Calculated properties

Q: What does r²SCAN+rVV10 give for triclinic Au2BaSiSeS3 in P1?
A: The Pugh's ratio B/G is 3.09, the longitudinal wave speed cL is 2.95 km/s, the shear wave velocity is 1.40 km/s, the vm is 1.58 km/s, the Debye temperature θD is 161 K and the lower limit of lattice thermal conductivity is 0.38 W/m·K.

Q: What does r²SCAN+rVV10 give for triclinic C3H6LiO7P in P-1?
A: The Pugh's ratio B/G is 1.61, the longitudinal wave speed cL is 4.29 km/s, the shear wave velocity is 2.50 km/s, the vm is 2.78 km/s, the Debye temperature θD is 395 K and the lower limit of lattice thermal conductivity is 1.2 W/m·K.

Task: estimate the DFT (r2SCAN) result for monoclinic P3TeO9 in Cc.
Answer: Pugh's ratio B/G 1.85, longitudinal wave speed cL 3.85 km/s, shear wave velocity 2.16 km/s, vm 2.40 km/s, Debye temperature θD 297 K and lower limit of lattice thermal conductivity 0.79 W/m·K

Task: estimate the DFT (r2SCAN) result for LaCoAuGe2 in I-4m2 (remark: metallic, and in good metals electrons carry most of the heat).
Answer: Pugh's ratio B/G 1.75, longitudinal wave speed cL 4.43 km/s, shear wave velocity 2.52 km/s, vm 2.80 km/s, Debye temperature θD 311 K and lower limit of lattice thermal conductivity 0.73 W/m·K